a-InGaZnO (In:Ga:Zn = 1:1:2), In atom (with a share of the trapped electrons; neighbours O at 2.11, 2.23, 2.24, 2.32 and 2.32 Å; nearest metal In at 2.86 Å; 3.62 Å from the defect) at an O vacancy holding one H (charge -1; as H on metal; the missing O was bonded to 1 In and 2 Zn; nearest metals Zn at 1.9 Å, Zn at 2.3 Å, Zn at 2.9 Å, In at 2.9 Å and Zn at 3.3 Å) / r²SCAN (remark: such values missed their lab check, which had only other elements; a learned potential made the glass; it may ionize in a larger cell; metals trap two of the electrons, and in HSE06 such forms are almost never as stable as charge +1; includes a lasting rearrangement of the glass) / ¹¹⁵In quadrupolar coupling constant C_Q: 135 MHz / electric field gradient asymmetry parameter: 0.39
amorphous InGaZnO₄ generated with a cooling rate of 270 K/ps, In atom (bonded to 5 O; to 6 O without the defect; 2.29 Å from the defect) at an O vacancy (charge 0; the missing O was bonded to 2 In and 1 Zn; nearest metals Zn at 1.7 Å, In at 1.8 Å, In at 2.3 Å, Ga at 3.2 Å and Ga at 3.2 Å) / HSE06 on r2SCAN geometries (remark: such values missed their lab check, which had only other elements; a learned potential made the glass) / ¹¹⁵In quadrupolar coupling constant C_Q: 208 MHz
amorphous In-Ga-O with In:Ga = 1:1, In atom (neighbours O at 2.08, 2.15, 2.19, 2.21, 2.24 and 2.39 Å; nearest metal In at 3.18 Å; 3.15 Å from the defect) at interstitial H (charge +1; as a hydroxyl; nearest metals Ga at 2.3 Å, Ga at 2.3 Å, Ga at 2.5 Å, Ga at 2.9 Å and In at 3.2 Å) / r²SCAN (remark: such values missed their lab check, which had only other elements; a learned potential made the glass) / ¹¹⁵In quadrupolar coupling constant C_Q: 269 MHz / electric field gradient asymmetry parameter: 0.48
a-InGaZnO (In:Ga:Zn = 3:1:1), In atom (bonded to 6 O at 2.08 to 2.35 Å), defect-free, quenched sample 2 / LAK on r2SCAN geometries (remark: such values missed their lab check, which had only other elements; a learned potential made the glass; the sign means little, as η is near 1) / ¹¹⁵In quadrupolar coupling constant C_Q: -207 MHz
In₂O₃ (amorphous), In atom (bonded to 5 O and 1 H; to 6 O without the defect; 2.25 Å from the defect) at an O vacancy holding two H (charge +2; as one H on metal and a hydroxyl; the missing O was bonded to 4 In; nearest metals In at 2.0 Å, In at 2.3 Å, In at 2.4 Å, In at 3.0 Å and In at 3.7 Å) / HSE06 on r2SCAN geometries (remark: such values missed their lab check, which had only other elements; a learned potential made the glass; the sign means little, as η is near 1) / ¹¹⁵In quadrupolar coupling constant C_Q: -274 MHz
amorphous In-Ga-Zn oxide (In:Ga:Zn = 2:1:2), In atom (bonded to 6 O; 3.89 Å from the defect) at an O vacancy holding one H (charge -1; as H on metal; the missing O was bonded to 3 In; nearest metals In at 2.1 Å, In at 2.1 Å, In at 2.2 Å, Ga at 3.3 Å and In at 3.3 Å) / r²SCAN (remark: such values missed their lab check, which had only other elements; a learned potential made the glass; metals trap two of the electrons, and in HSE06 such forms are almost never as stable as charge +1) / ¹¹⁵In quadrupolar coupling constant C_Q: 267 MHz / electric field gradient asymmetry parameter: 0.42
a-InGaZnO (In:Ga:Zn = 4:1:1), In atom (bonded to 6 O; 3.33 Å from the defect) at an O vacancy holding one H (charge +1; as H on metal; the missing O was bonded to 1 In and 2 Ga; nearest metals Ga at 1.8 Å, In at 2.3 Å, Ga at 2.7 Å, In at 3.6 Å and In at 3.6 Å) / HSE06 on r2SCAN geometries (remark: such values missed their lab check, which had only other elements; a learned potential made the glass; the sign means little, as η is near 1) / ¹¹⁵In quadrupolar coupling constant C_Q: -130 MHz
amorphous In-Ga-Zn oxide (In:Ga:Zn = 5:1:3), In atom (bonded to 5 O; 3.82 Å from the defect) at interstitial H (charge +1; as a hydroxyl; nearest metals Ga at 2.4 Å, Zn at 2.5 Å, Zn at 2.6 Å, Zn at 3.1 Å and Ga at 3.2 Å) / r²SCAN (remark: such values missed their lab check, which had only other elements; a learned potential made the glass; includes a lasting rearrangement of the glass; the sign means little, as η is near 1) / ¹¹⁵In quadrupolar coupling constant C_Q: 143 MHz / electric field gradient asymmetry parameter: 0.91
a-InGaZnO (In:Ga:Zn = 10:1:1), In atom (bonded to 5 O; 3.83 Å from the defect) at an O vacancy holding two H (charge 0; as two H on metals; the missing O was bonded to 3 In; nearest metals In at 1.7 Å, In at 2.3 Å, In at 2.3 Å, In at 3.1 Å and In at 3.6 Å) / LAK on r2SCAN geometries (remark: such values missed their lab check, which had only other elements; a learned potential made the glass) / ¹¹⁵In quadrupolar coupling constant C_Q: -277 MHz
a-InGaZnO (In:Ga:Zn = 2:1:1), In atom (bonded to 5 O; 3.66 Å from the defect) at an O vacancy holding one H (charge -1; as H on metal; the missing O was bonded to 1 In and 2 Ga; nearest metals Ga at 1.8 Å, In at 2.1 Å, Ga at 2.7 Å, In at 3.2 Å and Zn at 3.3 Å) / LAK on r2SCAN geometries (remark: such values missed their lab check, which had only other elements; a learned potential made the glass; it may ionize in a larger cell; metals trap two of the electrons, and in HSE06 such forms are almost never as stable as charge +1; includes a lasting rearrangement of the glass) / ¹¹⁵In quadrupolar coupling constant C_Q: 275 MHz
amorphous In-Ga-O with In:Ga = 3:1, In atom (bonded to 6 O; to 5 O without the defect; 3.92 Å from the defect) at interstitial H (charge -1; as H on metal; nearest metals Ga at 1.5 Å, In at 2.3 Å, In at 2.5 Å, In at 3.3 Å and Ga at 3.4 Å) / HSE06 on r2SCAN geometries (remark: such values missed their lab check, which had only other elements; a learned potential made the glass; usually not the lowest form at this charge; includes a lasting rearrangement of the glass) / ¹¹⁵In quadrupolar coupling constant C_Q: -309 MHz
amorphous In-Zn-O with In:Zn = 2:1, In atom (bonded to 6 O at 2.15 to 2.34 Å), defect-free, quenched sample 2 / r2SCAN with semicore states (remark: such values missed their lab check, which had only other elements; a learned potential made the glass) / ¹¹⁵In quadrupolar coupling constant C_Q: -144 MHz